DFT results

Within PBE, LaPt2Si2 (P4/nmm) is found to have a mean density of states in a window of roughly ±0.4 eV centred on E_F of 0.499 states/eV per atom.

Co at a substitutional site (CoOs) in hcp Os (1 in every 36 substituted) was studied in PBE, where its mean density of states in a window of roughly ±0.4 eV centred on E_F equals 0.634 states/eV per atom.

Within r2SCAN, a neutral vacancy on the N sublattice (VN) (next to 5 Ti and 1 Zr) in N3Ti2Zr (I4/mmm) (30-atom host supercell) is found to have a mean density of states in a window of roughly ±0.4 eV centred on E_F of 0.426 states/eV per atom.

A P-on-S substitution (PS) (next to 3 Co and 1 S) in Co3FeS8 (R-3) (1 in every 16 substituted) was studied in PBE, where its mean density of states in a window of roughly ±0.4 eV centred on E_F equals 0.435 states/eV per atom, its DOS spin polarization near E_F equals 55.33 %, its M_tot per cell equals 4.954 μB and its maximum atom-resolved spin moment equals 0.829 μB.

CHf2N4Ta3 (Cm) was studied in PBE, where its mean density of states in a window of roughly ±0.4 eV centred on E_F equals 0.338 states/eV per atom.

EuS (Fm-3m) was studied in PBEsol (remark: doubtful), where its mean density of states in a window of roughly ±0.4 eV centred on E_F equals 0.936 states/eV per atom and its DOS spin polarization near E_F equals 80.74 %.

Within PBE+D3, Te (Pm-3m) is found to have a mean density of states in a window of roughly ±0.4 eV centred on E_F of 0.596 states/eV per atom.

Al2CoCu (P4/mmm) was studied in AM05, where its mean density of states in a window of roughly ±0.4 eV centred on E_F equals 0.448 states/eV per atom.

Within PBE, La substituting for Ba (5-fold site) in Ba5Al5Pb (P-6m2) (1 in 15) is found to have a mean density of states in a window of roughly ±0.4 eV centred on E_F of 0.458 states/eV per atom.

A neutral Si vacancy in WSiC2 (R3m) (28-atom cell) was studied in PBEsol, where its mean density of states in a window of roughly ±0.4 eV centred on E_F equals 0.378 states/eV per atom.

A neutral vacancy on the Nb sublattice (VNb) in B2NbSc (Pmn21) (32-atom host supercell) was studied in PBE, where its mean density of states in a window of roughly ±0.4 eV centred on E_F equals 0.580 states/eV per atom.

A Sb-on-Si substitution (SbSi) in cubic P2Si (1 in every 8 substituted) was studied in r2SCAN, where its mean density of states in a window of roughly ±0.4 eV centred on E_F equals 0.114 states/eV per atom.